Computed values

* Ca3Zn4 (Immm), (010) surface, 4.4 Å film: DFT (PBEsol) E_vac − E_F 3.12 eV
* Ca-Pd-Sn compound CaPd2Sn (Pmmn), (100)-oriented surface, d_slab = 11.4 Å: r2SCAN meta-GGA electronic DOS in a window of about ±0.2 eV centered on the Fermi energy 0.435 states/eV per atom
* Ba-Sr-Ca compound BaSr4Ca8 (C2/m), (110)-oriented surface, d_slab = 10.3 Å: MACE-MPA-0 (machine-learned potential) surface energy σ 0.41 J/m²
* Co-Ag-Cu compound Co2AgCu (I4/mmm), (100)-oriented surface, d_slab = 8.9 Å: HISS (remark: doubtful: the cells may be in different spin or electronic states, so their differences needn't come from the stated change) maximum local spin moment 2.418 μB
* palladium tin germanide (Pd7SnGe2) (I4/mmm), (100)-oriented surface, d_slab = 8.0 Å: r2SCAN meta-GGA mean nearest-neighbour (NN) spacing 2.524 Å, extent of the slab's atomic coordinates along the surface normal 6.282 Å, smallest interatomic separation 2.459 Å
* Ta-V-Rh compound TaVRh6 (P4/mmm), Ti replacing Ta, 1-in-4 replacement: HSE06 hybrid DFT electronic DOS in a window of about ±0.4 eV centered on the Fermi energy 0.394 states/eV per atom
* V3Co (Pm-3n), W substituting for V, 1 in 24: r2SCAN meta-GGA length of lattice vector a 4.628 Å, mean distance between the dopant and its 14 nearest neighbours 2.709 Å, atomic volume change ΔΩ/Ω_0 0.828 %
* La-Sc-In compound LaSc2In3 (P4/mmm), (110)-oriented surface, d_slab = 10.2 Å: HSE06 hybrid DFT E_vac − E_F 3.47 eV